Calculated properties

CuPd2Fe(100) surface [I4/mmm], 3.9 Å film | DFT (r2SCAN) | near-Fermi-level density of states (DOS, window half-width ≈ 0.2 eV) 0.628 states/eV per atom | spin polarization near the Fermi level -53.06 % | largest local spin magnetic moment μ_spin 3.467 Bohr magnetons
MoTi3Si4 [Cmc2_1], neutral Ti_Mo, 32-atom cell | HISS | near-Fermi-level density of states (DOS, window half-width ≈ 0.4 eV) 0.390 states/eV per atom
AlGaS2Se [Cm] | hybrid DFT (HSE06) | V/N 23 Å³/atom
ordered Hf0.25Ti0.75O2 [Immm], neutral Hf_Ti (site 1 of 2), 36-atom cell | DFT (r2SCAN) | average outward displacement of the defect's nearest neighbors 0.085 Å | displacement d_max of the most displaced host atom 0.117 Å